DFT results

| formula | case | method | remark | AIM charge of the reacting O atom in the transition structure [e] | AIM charge of the reacting H atom in the transition structure [e] | AIM charge of the reacting Nb atom in the transition structure [e] | AIM charge of the reacting N atom in the transition structure [e] |
|---|---|---|---|---|---|---|---|
| OH-functionalized amorphous SiO2 (4.1 groups/nm²) | reaction O-H* + O-Nb(NtBu)(NEt2)2* → (O)2Nb(NtBu)(NEt2)* + HNEt2 (later ligand exchange; following O-H* + Nb(NtBu)(NEt2)3 → O-Nb(NtBu)(NEt2)2* + HNEt2; the grafted Nb is bonded to one O of the surface), slab area 1.45 nm² per cell | r2SCAN+rVV10 | one patch of a glass that a learned potential made; charges from the smooth valence density | -1.53 | 0.58 | 2.35 | -1.27 |